Calculated properties

[HSE06+D3] Cu2ZnSiS4 [Pmn21]: E_form = -0.7 eV atom⁻¹
[revPBE+D3] L21 Ni2NbGa: E_form = -0.4 eV atom⁻¹
[BLYP] rock-salt LaSe [#225]: E_form = -2.0 eV atom⁻¹ [measured: formation enthalpy -405 kJ/mol (cubic, 298 K)]
[SCAN] Ti2GaN [P63/mmc]: E_form = -1.3 eV atom⁻¹